DFT results

DFT-LDA gives NbPd(110) [P4/mmm] (5.9 Å film) a density of states within about 0.2 eV of the Fermi level of 0.921 states/eV per atom.
optB88-vdW predicts that the (10-10) surface of Ba2MgF6 [P-3m1] (14.9 Å film) (remark: doubtful: it includes the strain energy of another functional's geometry) has a surface energy of 0.90 J/m2.
MACE-MPA-0 (machine-learned potential) predicts that Sb substituting for Si in SnGe3Si2N8 [R-3m] (1 in 4) has a substitution energy of 4.05 eV.
hybrid DFT (HSE06) predicts that In$_3$Ga$_2$Sn$_2$(100) [C2/m] (5.1 Å film) has a density of states within about 0.2 eV of the Fermi level of 0.452 states/eV per atom.